Computed values

An In atom (neighbours O at 1.99, 2.02, 2.07 and 2.23 Å; nearest metal Zn at 2.97 Å; 2.47 Å from the defect) at an O vacancy (charge +2; the missing O was bonded to 1 In, 1 Ga and 1 Zn; nearest metals Ga at 2.1 Å, Zn at 2.1 Å, In at 2.5 Å, Ga at 3.0 Å and Zn at 3.4 Å) in am-InGaZnO4 was studied in HSE06 ΔSCF on r2SCAN geometries (remark: not checked against measurements; a learned potential made the glass; without the cell's charged background, about 0.2 eV higher per unit of positive charge), where its In 3d binding energy relative to the average for indium in the defect-free film equals 0.32 eV.